DFT results

When Cd₂SnSiSb₄ (#121) is calculated with HSE06 hybrid DFT, the energy of formation is 0.0 eV/atom.
When LaPdGaZn (R3m) is calculated with PET-OMAD-S (machine-learned potential), the shear modulus (Hill average) is 19.67 GPa, the Young's modulus (Hill average) is 53.99 GPa, the elastic constant C11 is 143.3 GPa, the elastic constant C12 is 84.52 GPa, the elastic constant C13 is 53.92 GPa and the elastic constant C33 is 60.15 GPa.
When trigonal VSnS$_2$Te$_2$ (P3m1, No. 156) is calculated with HSE06+D3(BJ), the density of states within about 0.2 eV of the Fermi level is 0.168 states/eV per atom, the spin polarisation near the Fermi level is 44.30 % and the largest spin moment on one atom is 1.860 μB.
We ran r2SCAN meta-GGA on monoclinic Rb$_2$TlInO$_4$ (P2/m, No. 10) (remark: doubtful) and found that its hole mass (harmonic mean over directions) is 1.255 m_e.